SiN2 (Pa-3), +2.4% uniaxial strain along [001], other dimensions held by DFT-r2SCAN (remark: doubtful) -> m_h* (harmonic average over directions) 0.702 m0
ordered MgTe0.2Se0.8 (No. 71), +1% biaxial strain in the (100) plane by vdW-DF -> m_h* (harmonic average over directions) 0.438 m0
C14H10N4 (No. 2) by r²SCAN+D3(BJ) (remark: doubtful) -> m_h* (harmonic average over directions) 2.631 m0
K3LuH2F4 (No. 12) by DFT-r2SCAN (remark: doubtful) -> m_h* (harmonic average over directions) 1.741 m0
Cu2SiSe3 (No. 9) by DFT-r2SCAN -> m_h* (harmonic average over directions) 0.291 m0
C18H8B2N4O4 (P-1), at 1 GPa by optB86b-vdW (remark: doubtful) -> m_h* (harmonic average over directions) 0.996 m0
CH4N2S (No. 14), at 2 GPa by vdW-DF-C09 -> m_h* (harmonic average over directions) 2.295 m0
AgGaCl3Br (No. 1) by PBEsol+D3(BJ) (remark: doubtful) -> m_h* (harmonic average over directions) 2.924 m0
delafossite YCuO2 (No. 166), +1% biaxial strain in the (0001) plane by DFT-PBEsol (remark: doubtful) -> m_h* (harmonic average over directions) 1.623 m0
C2N4O4S3 (No. 15), -2% biaxial strain in the (001) plane by r²SCAN+rVV10 -> m_h* (harmonic average over directions) 2.863 m0, strain energy per atom 1.176 meV/atom, average in-plane normal stress (+ tensile, − compressive) -0.697 GPa
C8H2F4Se4 (No. 12), at 4.5 GPa by DFT (LDA) (remark: doubtful) -> m_h* (harmonic average over directions) 1.131 m0
Cd2HfZrN4 (No. 10) by HISS+SOC (remark: doubtful) -> m_h* (harmonic average over directions) 0.560 m0
C6H6ClN (No. 11) by rVV10 (remark: doubtful) -> m_h* (harmonic average over directions) 5.933 m0
Al2Hf2O7 (No. 12) by DFT-PBEsol -> m_h* (harmonic average over directions) 1.650 m0
Ag2LaYS4 (No. 119) by MVS -> m_h* (harmonic average over directions) 0.602 m0
C3H9ClPb (No. 11) by PBEsol+D3(BJ) (remark: doubtful) -> m_h* (harmonic average over directions) 2.736 m0
γ-TeO2 (P212121), +1% uniaxial strain along [001] by rVV10 -> m_h* (harmonic average over directions) 2.966 m0, strain energy per atom 0.227 meV/atom, stress along the uniaxial loading direction (positive for tension) 0.419 GPa
C10H6Te2 (No. 2) by r²SCAN+rVV10+SOC -> m_h* (harmonic average over directions) 2.238 m0
chrysene (C18H12), at 2 GPa by r²SCAN+D3(BJ) -> m_h* (harmonic average over directions) 1.577 m0
Mg2P2O7 (No. 14) by DFT-r2SCAN -> m_h* (harmonic average over directions) 3.062 m0
cinnabar (HgS) (No. 154) by vdW-DF -> m_h* (harmonic average over directions) 1.524 m0
CdP2 (Pna21), at 1 GPa by GLLB-SC -> m_h* (harmonic average over directions) 0.585 m0
C7H6FN3O4S2 (P1) by r²SCAN+D3(BJ)-ATM (remark: doubtful) -> m_h* (harmonic average over directions) 5.285 m0
K2TaNbO6 (No. 8), +2% uniaxial strain along [001], other dimensions held by optB88-vdW -> m_h* (harmonic average over directions) 1.736 m0
In6GaP7 (No. 146) by DFT-r2SCAN -> m_h* (harmonic average over directions) 0.177 m0, polycrystalline shear modulus in the Voigt-Reuss-Hill approximation 36.84 GPa, Hill-averaged Young's modulus 94.14 GPa, elastic stiffness c11 127.3 GPa, elastic stiffness c12 46.17 GPa
RuN3O3I (P63mc), on the lattice of RuN3O3Br by rVV10 (remark: doubtful) -> m_h* (harmonic average over directions) 2.663 m0
CaNb2Se6 (C2/m) by DFT (LDA) (remark: doubtful: the gap is so narrow that the bands may be inverted) -> m_h* (harmonic average over directions) 0.253 m0
BeAs2 (No. 15), at 12 GPa by DFT-PBEsol (remark: doubtful: the gap is so narrow that the bands may be inverted) -> m_h* (harmonic average over directions) 0.146 m0
C7H10NO5P (No. 2) by N12 (remark: doubtful) -> m_h* (harmonic average over directions) 2.737 m0
C34H54Te2 (No. 2) by DFT (LDA) -> m_h* (harmonic average over directions) 1.892 m0
AsCl3 (No. 14), at 8 GPa by rev-vdW-DF2 (remark: doubtful) -> m_h* (harmonic average over directions) 2.601 m0
H4SnNBr3 (No. 146) by LAK -> m_h* (harmonic average over directions) 0.484 m0